compound & space group & functional & formation energy [eV/atom] \\
\hline
cubic AgPdSc2 & #225 & WC & -0.6 \\